First-principles data

* ZnNi4U (F-43m), point defect In_Zn, 1/4 substitution: DFT-HSE06 density of states within about 0.4 eV of the Fermi energy 0.685 states/eV per atom
* AgPd4La2Sb3 (P-4m2), neutral point defect v_Sb (5-fold site), 30-atom simulation cell: HISS density of states within about 0.4 eV of the Fermi energy 0.329 states/eV per atom
* InY3N2 (P63/mmc), point defect Ti_Y (3-fold site), 1/18 substitution: DFT-PBEsol density of states within about 0.4 eV of the Fermi energy 0.397 states/eV per atom
* TiMo2Al8 (Cm), Ta substituting for Ti, 1 in 5: r2SCAN+SOC density of states within about 0.4 eV of the Fermi energy 0.380 states/eV per atom
* TlTi2C (P63/mmc): DFT-HSE06 density of states within about 0.4 eV of the Fermi energy 0.246 states/eV per atom
* Cu3Ta (P4/mmm): rMS-RPBEl density of states within about 0.4 eV of the Fermi energy 0.591 states/eV per atom
* SrAg6As2 (P4/mmm), neutral Sr-on-Ag antisite (site 3 of 3), 36-atom cell: optB88-vdW density of states within about 0.4 eV of the Fermi energy 0.329 states/eV per atom
* ω-tungsten diboride, point defect Co_W, 1/16 substitution: optB86b-vdW density of states within about 0.4 eV of the Fermi energy 0.298 states/eV per atom
* ordered Ta0.5Nb0.5Ru2Rh (P4/mmm), point defect W_Nb, 1/4 substitution: optB88-vdW density of states within about 0.4 eV of the Fermi energy 0.934 states/eV per atom
* Pt2TiMgSr (I-4m2), point defect Cd_Mg, 1/5 substitution: OFR2 density of states within about 0.4 eV of the Fermi energy 0.881 states/eV per atom
* ordered HfSe1.5Te0.5 (C2/m), neutral point defect v_Se (site 1 of 3), 24-atom simulation cell: DFT-PBEsol density of states within about 0.4 eV of the Fermi energy 0.363 states/eV per atom
* V2Pt3Se5Te5 (P1): r2SCAN+D3(BJ) density of states within about 0.4 eV of the Fermi energy 0.381 states/eV per atom, spin polarization near the Fermi level 44.66 %, max. atomic spin moment ms 1.506 μB
* Ag3Pd (P63/mmc), point defect Pt_Ag, 1/18 substitution: DFT-HSE06 density of states within about 0.4 eV of the Fermi energy 0.248 states/eV per atom
* Sn2ScBa3O9 (P-3m1): DFT-PBEsol density of states within about 0.4 eV of the Fermi energy 0.610 states/eV per atom
* Pt5V3 (Amm2): DFT-r2SCAN density of states within about 0.4 eV of the Fermi energy 0.942 states/eV per atom
* AuZr2C (P63/mmc): optB88-vdW density of states within about 0.4 eV of the Fermi energy 0.718 states/eV per atom